Simulation summary

compound	symmetry	system	functional	result
Cr2TeO6	P42/mnm, tetragonal	-	r2SCAN+DMFT at 600 K with no U on the anions	threshold energy hν for an absorption coefficient of 5 per μm (insulator, DMFT) 2.4 eV; DMFT solar absorptance of an insulating film 200 nm thick 36 %; α(633 nm) from DMFT 2.8 per μm; 633 nm optical reflectivity within DMFT 18 %; calculated paramagnetic bandgap E_g in the dynamical mean-field theory optics calculation 1.2 eV
ordered Hf0.25Ti0.75	P63/mmc, hexagonal	temperature: 300	PET-OMAD, anharmonic (SCPH), static frequency at 300 K, on a structure that the potential relaxed and DFT didn't	static frequency of the lowest-lying zone-centre optic mode at 300 K by SCPH with a machine-learning interatomic potential 59 cm-1